Relaxed structures from a DFT study of N on O's site next to W on Hf's site in HfZrO4 (Pc)

They can include metastable forms and reference structures, such as a clean host or a free molecule. Learned potentials proposed many of the starting structures, and made any amorphous part.

A periodic cell (Hf23NO95WZr24, charge +1), relaxed in HSE06:
144
Lattice="-5.2703 -10.0914 5.0721 -5.2277 5.0457 -10.1443 5.2845 -5.0457 -10.1443" pbc="T T T"
Zr -0.109 -1.181 -17.737
O -1.369 -4.865 -16.472
O -1.373 0.185 -16.47
O -0.684 -2.189 -15.939
Hf -2.414 -6.223 -15.203
Hf 0.219 -3.855 -15.214
Hf -2.42 -1.176 -15.213
O -1.158 -4.852 -13.95
O -3.782 -5.219 -13.936
O -3.789 -0.175 -13.943
O -1.153 0.174 -13.944
O -4.512 -7.907 -13.406
O -1.874 -7.217 -13.391
O -4.508 -2.863 -13.416
O 0.755 -2.855 -13.413
O -1.89 -2.188 -13.419
Zr -2.749 -8.903 -12.664
Zr -5.383 -6.227 -12.672
Zr -0.105 -6.202 -12.722
Zr -2.747 -3.862 -12.657
Zr 2.521 -3.842 -12.669
Zr -0.124 -1.183 -12.669
Zr -2.754 1.185 -12.664
O -4.014 -10.267 -11.396
O -1.388 -9.916 -11.376
O 1.25 -5.27 -11.394
O -4.019 -5.228 -11.388
O -1.376 -4.937 -11.395
O 3.878 -4.858 -11.397
O -4.023 -0.183 -11.395
O -1.388 0.171 -11.396
O -3.311 -7.889 -10.862
O -5.949 -7.235 -10.867
O -3.317 -2.866 -10.859
O 1.938 -2.87 -10.866
O -5.944 -2.196 -10.861
O -0.703 -2.221 -10.883
O -3.329 2.192 -10.857
N -0.632 -7.434 -10.798
Hf -2.431 -11.267 -10.139
Hf -5.057 -8.913 -10.13
W 0.172 -8.836 -10.15
Hf -2.472 -6.208 -10.105
Hf 2.84 -6.213 -10.122
Hf -5.064 -3.87 -10.13
Hf 0.204 -3.883 -10.136
Hf -2.429 -1.182 -10.132
Hf -5.055 1.175 -10.131
O -3.771 -10.245 -8.867
O -1.082 -9.828 -8.94
O -3.811 -5.22 -8.859
O 1.442 -5.244 -8.863
O -6.435 -4.871 -8.865
O -1.177 -4.869 -8.872
O 4.074 -4.875 -8.876
O -3.799 -0.181 -8.868
O -6.414 0.172 -8.863
O -1.176 0.173 -8.868
O 0.67 -7.975 -8.433
O -1.892 -12.221 -8.328
O -4.541 -7.902 -8.333
O -7.166 -7.226 -8.332
O -1.935 -7.185 -8.285
O 3.336 -7.226 -8.324
O -4.527 -2.868 -8.329
O 0.72 -2.874 -8.343
O -7.142 -2.194 -8.334
O -1.9 -2.18 -8.331
O -4.536 2.181 -8.337
Zr -0.103 -11.265 -7.609
Zr -2.775 -8.879 -7.576
Zr 2.51 -8.931 -7.607
Zr -5.403 -6.229 -7.581
Zr -0.148 -6.221 -7.593
Zr -8.021 -3.874 -7.591
Zr -2.764 -3.853 -7.585
Zr 2.486 -3.859 -7.594
Zr -5.377 -1.189 -7.586
Zr -0.131 -1.185 -7.593
Zr -2.762 1.18 -7.599
O -1.391 -9.911 -6.361
O -4.028 -10.279 -6.324
O 1.239 -10.271 -6.317
O -9.283 -5.231 -6.322
O -4.023 -5.23 -6.304
O 1.223 -5.223 -6.326
O -6.653 -4.861 -6.314
O -1.387 -4.866 -6.329
O -4.018 -0.176 -6.321
O -1.394 0.185 -6.325
O 1.895 -7.878 -5.851
O -0.699 -12.279 -5.801
O -3.343 -7.902 -5.783
O -5.974 -7.242 -5.789
O -0.714 -7.242 -5.804
O -8.587 -2.853 -5.791
O -3.331 -2.852 -5.79
O 1.915 -2.846 -5.8
O -5.955 -2.187 -5.775
O -0.709 -2.185 -5.782
O -3.337 2.203 -5.798
Hf 0.188 -13.955 -5.062
Hf -2.434 -11.267 -5.077
Hf -5.077 -8.922 -5.059
Hf 0.19 -8.912 -5.063
Hf -7.702 -6.22 -5.056
Hf -2.442 -6.218 -5.058
Hf 0.189 -3.867 -5.058
Hf -2.439 -1.171 -5.062
Hf -5.066 -3.868 -5.048
O -3.817 -10.277 -3.801
O -1.191 -9.916 -3.816
O -9.075 -5.219 -3.794
O -3.809 -5.233 -3.756
O -6.443 -4.863 -3.784
O -1.197 -4.856 -3.794
O -3.818 -0.164 -3.797
O -1.194 0.193 -3.798
O -1.916 -12.275 -3.272
O -4.554 -7.914 -3.267
O -7.177 -7.216 -3.252
O -1.909 -7.232 -3.275
O 0.704 -2.864 -3.257
O -4.522 -2.845 -3.271
O -1.932 -2.165 -3.243
Zr -2.784 -8.907 -2.537
Zr -5.422 -6.238 -2.514
Zr -0.157 -6.232 -2.524
Zr -2.776 -3.851 -2.514
Zr -0.152 -1.178 -2.525
O -4.035 -10.259 -1.253
O -1.418 -9.901 -1.256
O -1.45 -4.891 -1.252
O -4.168 -5.08 -1.213
O -3.376 -7.843 -0.759
O -5.985 -7.239 -0.718
O -0.751 -2.211 -0.732
O -3.353 -2.925 -0.598
Hf -2.454 -11.266 0.009
Hf -5.083 -8.914 0.005
Hf -2.442 -6.236 0.044
O -3.834 -10.269 1.271
O -3.805 -5.257 1.293
O -4.552 -7.915 1.807

A periodic cell (Hf23NO95WZr24, net moment 1 μB), relaxed in HSE06:
144
Lattice="-5.2703 -10.0914 5.0721 -5.2277 5.0457 -10.1443 5.2845 -5.0457 -10.1443" pbc="T T T"
Zr -0.102 -1.185 -17.772
O -1.545 -5.043 -16.613
O -1.363 0.115 -16.464
N -0.644 -2.384 -15.859
Hf -2.432 -6.221 -15.224
Hf -2.439 -1.193 -15.188
W 0.326 -3.678 -15.145
O -1.092 -4.819 -14.062
O -3.779 -5.213 -13.947
O -3.801 -0.181 -13.945
O -1.171 0.184 -13.944
O -4.506 -7.905 -13.418
O -1.88 -7.192 -13.396
O -4.523 -2.863 -13.414
O 0.726 -2.886 -13.359
O -1.925 -2.136 -13.342
Zr -2.74 -8.89 -12.677
Zr -5.377 -6.229 -12.67
Zr -0.106 -6.187 -12.72
Zr -2.749 -3.854 -12.684
Zr -0.141 -1.16 -12.654
Zr -2.753 1.182 -12.673
Zr 2.55 -3.867 -12.64
O -4.004 -10.312 -11.395
O -1.372 -9.892 -11.405
O -4.007 -5.234 -11.403
O 1.256 -5.235 -11.391
O -1.369 -4.854 -11.447
O 3.886 -4.875 -11.388
O -4.008 -0.192 -11.392
O -1.382 0.187 -11.396
O -3.32 -7.916 -10.866
O -5.953 -7.265 -10.88
O -0.686 -7.223 -10.884
O -3.316 -2.868 -10.858
O 1.934 -2.855 -10.862
O -5.953 -2.201 -10.894
O -3.314 2.188 -10.873
O -0.688 -2.18 -10.843
Hf -2.418 -6.219 -10.162
Hf -2.399 -11.231 -10.125
Hf -5.054 -8.932 -10.138
Hf 0.201 -8.898 -10.149
Hf 2.828 -6.232 -10.13
Hf -5.057 -3.867 -10.133
Hf 0.208 -3.869 -10.142
Hf -2.432 -1.182 -10.133
Hf -5.051 1.17 -10.141
O -3.81 -10.278 -8.865
O -1.178 -9.905 -8.876
O -3.803 -5.235 -8.88
O 1.457 -5.222 -8.868
O -6.425 -4.887 -8.878
O -1.181 -4.867 -8.901
O 4.085 -4.864 -8.869
O -6.425 0.179 -8.911
O -1.185 0.185 -8.865
O -3.802 -0.191 -8.844
O 0.708 -7.901 -8.354
O -1.916 -7.221 -8.351
O -7.151 -2.211 -8.387
O -4.51 2.194 -8.357
O -1.911 -12.262 -8.327
O -4.545 -7.924 -8.341
O -7.162 -7.229 -8.334
O 3.361 -7.226 -8.327
O -4.542 -2.871 -8.34
O 0.726 -2.874 -8.327
O -1.903 -2.179 -8.335
Zr -0.142 -11.275 -7.598
Zr -2.772 -8.898 -7.595
Zr 2.476 -8.921 -7.603
Zr -5.391 -6.233 -7.599
Zr -0.145 -6.224 -7.613
Zr -8.012 -3.863 -7.607
Zr -2.781 -3.857 -7.616
Zr 2.495 -3.87 -7.588
Zr -5.427 -1.169 -7.573
Zr -0.142 -1.189 -7.594
Zr -2.771 1.175 -7.598
O -4.037 -10.271 -6.32
O 1.15 -10.257 -6.32
O -1.43 -9.91 -6.325
O -9.277 -5.236 -6.324
O -4.023 -5.219 -6.332
O 1.225 -5.235 -6.327
O -6.656 -4.875 -6.332
O -1.402 -4.852 -6.344
O -4.135 -0.073 -6.272
O -1.422 0.166 -6.325
O -0.724 -12.295 -5.799
O -3.348 -7.891 -5.801
O 1.909 -7.901 -5.794
O -5.964 -7.234 -5.783
O -0.721 -7.234 -5.814
O -8.605 -2.854 -5.815
O 1.927 -2.869 -5.788
O -3.348 -2.819 -5.819
O -5.979 -2.227 -5.797
O -0.704 -2.187 -5.784
O -3.25 2.155 -5.711
Hf 0.192 -13.96 -5.07
Hf -2.448 -11.267 -5.06
Hf -5.074 -8.914 -5.056
Hf 0.163 -8.908 -5.064
Hf -7.699 -6.225 -5.064
Hf -2.444 -6.213 -5.077
Hf -5.071 -3.869 -5.07
Hf 0.18 -3.872 -5.074
Hf -2.448 -1.173 -5.044
O -3.821 -10.269 -3.794
O -1.19 -9.922 -3.799
O -9.074 -5.216 -3.798
O -3.819 -5.224 -3.804
O -6.449 -4.859 -3.801
O -1.197 -4.868 -3.816
O -3.767 -0.158 -3.766
O -1.165 0.177 -3.79
O -1.919 -12.278 -3.26
O -4.55 -7.912 -3.26
O -1.921 -7.231 -3.284
O 0.709 -2.875 -3.265
O -4.535 -2.848 -3.28
O -1.909 -2.181 -3.266
O -7.182 -7.222 -3.246
Zr -2.78 -8.906 -2.521
Zr -5.405 -6.226 -2.527
Zr -0.158 -6.229 -2.533
Zr -2.78 -3.864 -2.533
Zr -0.136 -1.192 -2.525
O -4.046 -10.277 -1.252
O -1.412 -9.921 -1.256
O -4.037 -5.222 -1.264
O -1.406 -4.865 -1.277
O -3.351 -7.901 -0.73
O -5.967 -7.225 -0.717
O -3.339 -2.862 -0.72
O -0.717 -2.196 -0.718
Hf -2.453 -11.274 0.007
Hf -5.081 -8.912 0.01
Hf -2.45 -6.218 -0.002
O -3.821 -10.272 1.271
O -3.837 -5.232 1.266
O -4.564 -7.916 1.806

A periodic cell (Hf23NO95WZr24, charge -1, net moment 2 μB), relaxed in HSE06:
144
Lattice="-5.2703 -10.0914 5.0721 -5.2277 5.0457 -10.1443 5.2845 -5.0457 -10.1443" pbc="T T T"
Zr -0.123 -1.184 -17.752
O -1.365 -4.865 -16.481
O -1.373 0.189 -16.469
O -0.683 -2.193 -15.95
Hf -2.404 -6.223 -15.199
Hf 0.217 -3.877 -15.23
Hf -2.405 -1.179 -15.205
O -3.791 -5.226 -13.944
O -1.16 -4.854 -13.948
O -3.781 -0.177 -13.945
O -1.15 0.164 -13.932
O 0.749 -2.843 -13.475
O -4.534 -7.92 -13.402
O -1.911 -7.233 -13.416
O -4.52 -2.868 -13.405
O -1.893 -2.18 -13.401
Zr -2.749 -8.898 -12.663
Zr -5.38 -6.232 -12.674
Zr -2.738 -3.871 -12.67
Zr -2.74 1.172 -12.665
Zr -0.077 -6.178 -12.624
Zr 2.454 -3.903 -12.638
Zr -0.108 -1.223 -12.641
O -4.025 -10.279 -11.397
O -1.391 -9.925 -11.397
O -4.012 -5.233 -11.401
N 1.261 -5.194 -11.365
O -1.388 -4.867 -11.401
O 3.928 -4.838 -11.41
O -4.011 -0.184 -11.408
O -1.382 0.159 -11.388
O -3.329 -7.9 -10.86
O -0.712 -7.261 -10.852
O -5.952 -7.238 -10.862
O -3.332 -2.861 -10.863
O 1.898 -2.79 -10.898
O -5.952 -2.193 -10.866
O -0.698 -2.242 -10.854
O -3.319 2.188 -10.867
Hf 2.802 -6.186 -10.173
Hf -2.434 -11.284 -10.118
Hf -5.054 -8.925 -10.131
Hf 0.2 -8.919 -10.135
Hf -2.416 -6.216 -10.143
Hf -5.056 -3.874 -10.142
W 0.255 -3.912 -10.123
Hf -2.413 -1.204 -10.134
Hf -5.06 1.179 -10.15
O -3.797 -10.258 -8.869
O -1.179 -9.899 -8.869
O -3.809 -5.226 -8.874
O -6.433 -4.868 -8.872
O 4.059 -4.855 -8.881
O -1.18 -4.831 -8.893
O -3.805 -0.181 -8.889
O -6.435 0.182 -8.882
O -1.166 0.172 -8.872
O 1.422 -5.242 -8.837
O 0.74 -2.868 -8.415
O -1.9 -12.255 -8.322
O -4.534 -7.907 -8.332
O 0.708 -7.923 -8.321
O -7.161 -7.232 -8.342
O -1.913 -7.198 -8.322
O 3.334 -7.214 -8.32
O -4.534 -2.868 -8.34
O -7.161 -2.179 -8.341
O -1.913 -2.162 -8.31
O -4.541 2.179 -8.347
Zr -0.152 -11.281 -7.598
Zr -2.765 -8.901 -7.6
Zr 2.485 -8.901 -7.601
Zr -5.39 -6.224 -7.6
Zr -0.141 -6.217 -7.61
Zr -8.019 -3.862 -7.6
Zr -2.765 -3.864 -7.606
Zr 2.49 -3.867 -7.606
Zr -5.396 -1.181 -7.611
Zr -0.128 -1.194 -7.611
Zr -2.766 1.176 -7.614
O -4.018 -0.189 -6.351
O 1.23 -10.273 -6.325
O -4.03 -10.247 -6.329
O -1.4 -9.9 -6.325
O -9.26 -5.238 -6.331
O -4.024 -5.225 -6.326
O 1.232 -5.228 -6.318
O -6.647 -4.86 -6.327
O -1.395 -4.861 -6.336
O -1.39 0.182 -6.339
O -0.705 -12.269 -5.772
O -3.336 -7.891 -5.786
O 1.924 -7.904 -5.783
O -5.969 -7.242 -5.803
O -0.704 -7.231 -5.785
O -8.591 -2.855 -5.796
O -3.33 -2.858 -5.789
O 1.91 -2.845 -5.821
O -5.96 -2.191 -5.802
O -0.698 -2.197 -5.807
O -3.332 2.187 -5.821
Hf 0.192 -13.963 -5.073
Hf -2.447 -11.262 -5.066
Hf -5.071 -8.911 -5.064
Hf 0.188 -8.917 -5.066
Hf -7.697 -6.216 -5.067
Hf -2.438 -6.216 -5.065
Hf -5.065 -3.858 -5.051
Hf 0.19 -3.874 -5.062
Hf -2.434 -1.173 -5.077
O -3.817 -10.263 -3.8
O -1.189 -9.903 -3.793
O -9.079 -5.223 -3.803
O -3.816 -5.224 -3.798
O -6.446 -4.874 -3.801
O -1.185 -4.868 -3.805
O -3.823 -0.183 -3.841
O -1.188 0.163 -3.812
O -1.928 -12.262 -3.258
O -4.55 -7.911 -3.26
O -7.174 -7.232 -3.275
O -1.925 -7.22 -3.258
O 0.719 -2.868 -3.27
O -1.915 -2.181 -3.271
O -4.547 -2.867 -3.25
Zr -2.779 -8.905 -2.525
Zr -5.414 -6.229 -2.522
Zr -0.148 -6.232 -2.528
Zr -2.787 -3.853 -2.521
Zr -0.147 -1.181 -2.531
O -4.04 -10.277 -1.259
O -1.412 -9.909 -1.253
O -4.041 -5.241 -1.256
O -1.41 -4.868 -1.262
O -3.348 -7.906 -0.716
O -5.976 -7.242 -0.717
O -3.338 -2.885 -0.7
O -0.729 -2.191 -0.739
Hf -2.454 -11.271 0.003
Hf -5.088 -8.921 0.009
Hf -2.46 -6.218 0.003
O -3.828 -10.272 1.268
O -3.835 -5.233 1.273
O -4.562 -7.921 1.815

A periodic cell (Hf23NO95WZr24, charge +1), relaxed in DD-r2SCAN (20.5% exact exchange):
144
Lattice="-5.2573 -10.0683 5.0593 -5.2122 5.0342 -10.1186 5.2723 -5.0342 -10.1186" pbc="T T T"
Zr -0.104 -1.178 -17.696
O -1.354 -4.85 -16.434
O -1.357 0.189 -16.432
O -0.676 -2.179 -15.888
Hf -2.405 -6.206 -15.169
Hf 0.22 -3.849 -15.18
Hf -2.411 -1.171 -15.179
O -3.777 -5.215 -13.906
O -1.16 -4.833 -13.921
O -3.785 -0.183 -13.914
O -1.156 0.181 -13.915
O -4.505 -7.901 -13.365
O -1.875 -7.191 -13.352
O -4.501 -2.868 -13.374
O 0.747 -2.861 -13.372
O -1.891 -2.172 -13.378
Zr -0.102 -6.187 -12.696
Zr -2.738 -8.884 -12.636
Zr -5.365 -6.212 -12.643
Zr -2.737 -3.855 -12.628
Zr 2.517 -3.836 -12.641
Zr -0.12 -1.179 -12.642
Zr -2.743 1.18 -12.636
O -3.991 -10.248 -11.37
O 1.258 -5.262 -11.37
O -3.998 -5.22 -11.362
O -1.363 -4.922 -11.369
O 3.879 -4.844 -11.372
O -4.001 -0.187 -11.37
O -1.373 0.174 -11.371
O -1.371 -9.888 -11.346
O -3.297 -7.875 -10.825
N -0.624 -7.413 -10.763
O -5.927 -7.214 -10.829
O -3.303 -2.864 -10.822
O 1.938 -2.869 -10.828
O -5.924 -2.186 -10.824
O -0.696 -2.212 -10.847
O -3.314 2.183 -10.82
Hf -2.423 -11.24 -10.117
Hf -5.042 -8.895 -10.109
W 0.171 -8.818 -10.127
Hf -2.464 -6.191 -10.083
Hf 2.834 -6.197 -10.1
Hf -5.05 -3.862 -10.108
Hf 0.205 -3.877 -10.115
Hf -2.42 -1.177 -10.111
Hf -5.04 1.169 -10.11
O -3.769 -10.23 -8.851
O -1.089 -9.799 -8.92
O -1.18 -4.851 -8.855
O 4.058 -4.857 -8.859
O -3.795 -0.189 -8.852
O -1.179 0.18 -8.853
O -3.807 -5.216 -8.843
O 1.432 -5.24 -8.848
O -6.424 -4.852 -8.849
O -6.405 0.18 -8.848
O 0.662 -7.968 -8.401
O -1.894 -12.183 -8.299
O -4.535 -7.896 -8.305
O -7.153 -7.198 -8.304
O -1.935 -7.16 -8.259
O 3.321 -7.198 -8.295
O -4.523 -2.874 -8.3
O 0.712 -2.879 -8.316
O -7.131 -2.178 -8.308
O -1.901 -2.164 -8.303
O -4.53 2.164 -8.309
Zr -0.101 -11.24 -7.592
Zr -2.763 -8.863 -7.562
Zr 2.505 -8.911 -7.593
Zr -5.386 -6.214 -7.566
Zr -0.144 -6.207 -7.577
Zr -7.996 -3.866 -7.575
Zr 2.483 -3.852 -7.58
Zr -2.754 -3.847 -7.57
Zr -5.362 -1.185 -7.572
Zr -0.128 -1.182 -7.579
Zr -2.752 1.175 -7.585
O -4.007 -10.26 -6.311
O 1.245 -10.252 -6.304
O -1.378 -9.885 -6.345
O -9.248 -5.223 -6.309
O -4.003 -5.222 -6.291
O 1.23 -5.214 -6.314
O -1.374 -4.851 -6.315
O -6.625 -4.846 -6.3
O -3.998 -0.18 -6.31
O -1.381 0.188 -6.313
O -0.694 -12.248 -5.776
O -3.329 -7.889 -5.76
O 1.894 -7.864 -5.826
O -5.953 -7.222 -5.764
O -0.707 -7.222 -5.78
O -8.561 -2.851 -5.767
O -3.318 -2.85 -5.766
O 1.915 -2.844 -5.776
O -5.935 -2.178 -5.751
O -0.702 -2.176 -5.758
O -3.323 2.193 -5.774
Hf 0.189 -13.926 -5.053
Hf -2.428 -11.24 -5.067
Hf -5.062 -8.905 -5.051
Hf 0.19 -8.895 -5.054
Hf -2.432 -1.166 -5.054
Hf -7.68 -6.204 -5.046
Hf -2.435 -6.202 -5.05
Hf -5.052 -3.862 -5.039
Hf 0.189 -3.86 -5.049
O -3.814 -10.261 -3.798
O -1.195 -9.886 -3.811
O -9.057 -5.215 -3.791
O -3.805 -5.228 -3.753
O -6.432 -4.845 -3.778
O -1.201 -4.838 -3.79
O -3.815 -0.171 -3.796
O -1.198 0.199 -3.795
O -1.918 -12.236 -3.256
O -4.549 -7.908 -3.253
O -1.911 -7.204 -3.26
O -4.516 -2.849 -3.257
O -7.166 -7.189 -3.236
O 0.695 -2.87 -3.242
O -1.934 -2.149 -3.228
Zr -2.775 -8.889 -2.535
Zr -5.403 -6.223 -2.51
Zr -0.154 -6.217 -2.522
Zr -2.766 -3.844 -2.513
Zr -0.149 -1.174 -2.523
O -4.016 -10.24 -1.253
O -1.405 -9.874 -1.256
O -1.436 -4.875 -1.252
O -4.145 -5.075 -1.211
O -3.365 -7.829 -0.75
O -5.966 -7.219 -0.705
O -0.746 -2.203 -0.722
O -3.341 -2.924 -0.584
Hf -2.448 -11.239 0.005
Hf -5.07 -8.897 0.001
Hf -2.44 -6.216 0.037
O -3.832 -10.253 1.262
O -3.805 -5.252 1.283
O -4.549 -7.909 1.809

A periodic cell (Hf23NO95WZr24, net moment 1 μB), relaxed in DD-r2SCAN (20.5% exact exchange):
144
Lattice="-5.2573 -10.0683 5.0593 -5.2122 5.0342 -10.1186 5.2723 -5.0342 -10.1186" pbc="T T T"
Zr -0.097 -1.179 -17.726
O -1.523 -5.019 -16.558
O -1.348 0.122 -16.419
N -0.638 -2.371 -15.805
Hf -2.422 -6.202 -15.182
W 0.323 -3.67 -15.102
Hf -2.431 -1.183 -15.147
O -1.099 -4.8 -14.019
O -3.775 -5.207 -13.911
O -3.796 -0.186 -13.909
O -1.172 0.192 -13.909
O -4.499 -7.897 -13.37
O -4.516 -2.866 -13.365
O -1.881 -7.163 -13.348
O 0.72 -2.889 -13.312
O -1.924 -2.12 -13.296
Zr -0.102 -6.172 -12.682
Zr -2.729 -8.87 -12.641
Zr -5.359 -6.211 -12.636
Zr 2.547 -3.858 -12.606
Zr -2.736 -3.846 -12.65
Zr -0.136 -1.154 -12.62
Zr -2.742 1.18 -12.637
O -3.982 -10.289 -11.364
O -1.357 -9.865 -11.372
O -3.985 -5.224 -11.371
O 1.264 -5.224 -11.358
O 3.887 -4.858 -11.356
O -1.355 -4.837 -11.411
O -3.986 -0.193 -11.36
O -1.367 0.193 -11.363
O -3.305 -7.9 -10.822
O -5.932 -7.242 -10.837
O -0.679 -7.201 -10.839
O -3.301 -2.864 -10.814
O 1.935 -2.851 -10.818
O -5.931 -2.19 -10.85
O -0.679 -2.169 -10.801
O -3.299 2.181 -10.83
Hf -2.391 -11.203 -10.097
Hf -5.039 -8.912 -10.11
Hf 0.204 -8.879 -10.118
Hf -2.41 -6.201 -10.132
Hf 2.823 -6.212 -10.102
Hf -5.041 -3.859 -10.105
Hf 0.209 -3.861 -10.113
Hf -2.423 -1.175 -10.105
Hf -5.036 1.167 -10.112
O -1.18 -9.873 -8.853
O -3.799 -5.229 -8.857
O -6.413 -4.866 -8.855
O -1.183 -4.847 -8.876
O -6.414 0.189 -8.884
O -3.805 -10.261 -8.843
O 1.448 -5.216 -8.845
O 4.068 -4.842 -8.847
O -3.798 -0.196 -8.821
O -1.187 0.194 -8.842
O -7.138 -2.193 -8.351
O -1.912 -12.221 -8.292
O -4.539 -7.915 -8.306
O 0.701 -7.893 -8.318
O -7.149 -7.2 -8.3
O -1.916 -7.192 -8.315
O 3.346 -7.196 -8.294
O -4.535 -2.873 -8.305
O 0.718 -2.877 -8.291
O -1.904 -2.161 -8.3
O -4.503 2.181 -8.323
Zr -0.137 -11.246 -7.576
Zr -2.761 -8.878 -7.574
Zr 2.475 -8.899 -7.58
Zr -5.373 -6.216 -7.577
Zr -0.141 -6.207 -7.59
Zr -7.988 -3.854 -7.585
Zr 2.492 -3.86 -7.567
Zr -2.77 -3.848 -7.593
Zr -5.407 -1.164 -7.551
Zr -0.139 -1.183 -7.573
Zr -2.761 1.174 -7.575
O -4.016 -10.249 -6.301
O 1.161 -10.236 -6.301
O -1.414 -9.882 -6.305
O -9.242 -5.226 -6.306
O -4.002 -5.209 -6.313
O 1.232 -5.224 -6.306
O -6.628 -4.858 -6.312
O -1.388 -4.836 -6.323
O -4.11 -0.079 -6.251
O -1.407 0.173 -6.305
O -0.716 -12.261 -5.768
O -3.334 -7.875 -5.77
O 1.908 -7.884 -5.763
O -5.942 -7.211 -5.752
O -0.714 -7.211 -5.782
O 1.927 -2.864 -5.757
O -8.577 -2.849 -5.785
O -3.334 -2.815 -5.788
O -5.958 -2.215 -5.765
O -0.698 -2.175 -5.753
O -3.237 2.148 -5.682
Hf 0.193 -13.929 -5.055
Hf -2.437 -6.195 -5.061
Hf -5.057 -3.861 -5.054
Hf 0.18 -3.862 -5.058
Hf -2.44 -11.237 -5.044
Hf -5.059 -8.894 -5.041
Hf 0.164 -8.889 -5.049
Hf -7.677 -6.206 -5.048
Hf -2.442 -1.164 -5.03
O -3.817 -10.252 -3.785
O -1.194 -9.889 -3.788
O -9.056 -5.21 -3.789
O -3.816 -5.218 -3.794
O -6.438 -4.839 -3.791
O -1.2 -4.847 -3.805
O -3.765 -0.163 -3.755
O -1.17 0.186 -3.781
O -1.922 -7.201 -3.261
O -4.53 -2.852 -3.257
O -1.921 -12.236 -3.238
O -4.544 -7.904 -3.238
O -7.169 -7.192 -3.224
O 0.7 -2.877 -3.243
O -1.912 -2.163 -3.245
Zr -2.77 -8.886 -2.512
Zr -5.388 -6.209 -2.518
Zr -0.155 -6.212 -2.523
Zr -2.77 -3.854 -2.523
Zr -0.134 -1.186 -2.517
O -4.016 -5.213 -1.256
O -1.393 -4.848 -1.269
O -4.025 -10.256 -1.246
O -1.398 -9.892 -1.249
O -3.338 -7.886 -0.712
O -5.947 -7.203 -0.699
O -3.326 -2.857 -0.702
O -0.711 -2.185 -0.7
Hf -2.446 -11.244 0.01
Hf -5.068 -8.893 0.012
Hf -2.443 -6.201 0.002
O -3.819 -10.255 1.267
O -3.833 -5.226 1.265
O -4.559 -7.907 1.815
